First-principles data

Within GGA-PBEsol, Ga_{Au} (14-fold site) in Au₄Ca₃Sc (space group P4/mmm) (1 in 16) (remark: doubtful) is found to have a density of states within about 0.4 eV of the Fermi energy of 0.572 states/eV per atom. C_{N} (site 1 of 6) in AlInN₆Sc₄ (space group Pmm2) (1 in 24) was studied in GGA-PBEsol (remark: doubtful), where its cell spin magnetic moment equals 0.498 μB and its largest local magnetic moment (spin contribution) equals 0.141 μB. Within SCAN+rVV10, AuCd₂GaO₄ (space group Aem2) (remark: doubtful: it includes the strain energy of another functional's geometry) is found to have a heat of formation of -1.1 eV per atom. Ag₃Cu₉Ti₄ (space group Pm3̄m) was studied in r²SCAN, where its computed energy band gap equals 0.0 eV. C₆Hf₂Ta₃V (space group C2/m) was studied in HSE, where its density of states within about 0.4 eV of the Fermi energy equals 0.242 states/eV per atom. Within PET-OMat-S (machine-learned potential), Au substituting for Ni (site 3 of 4) in Hf2Ni9Al (space group P4/mmm) (1 in 36) is found to have a ΔE_sub of 0.5 eV. Within LDA, BaHfNbO₆Pb (space group F4̄3m) is found to have a computed energy band gap of 0.0 eV. Neutral Cᵢ in ordered Ta₀.₅Nb₀.₅W₃ (space group Cmmm) (32-atom cell, from the pure elements) was studied in HSE (remark: doubtful: it includes the strain energy of another functional's geometry), where its defect formation enthalpy ΔHf equals 0.9 eV.